Simulation summary

Mo [Im-3m], cleavage through a sheet of Ge on Mo sites in the (100) plane, 2.52 Ge per nm² or 1 per 4 primitive cells of the plane, neutral cell, cut between atomic planes 1.58 Å apart, with Ge in the crystal before cleaving by DFT-r2SCAN (remark: r2SCAN probably overstates the clean faces' magnetism) -> Bader charge of Ge -0.56 e, shortest Ge-Mo distance 2.752 Å, expansion normal to the sheet -0.01 Å
Ge on Ta's site in amorphous TaC, mean over sites by DFT-r2SCAN (remark: a learned potential made the glass) -> Bader charge of Ge 0.42 e, Bader volume of Ge 15.1 Å³, magnetic moment of Ge 0 μB, distance from Ge to its nearest atom 2.03 Å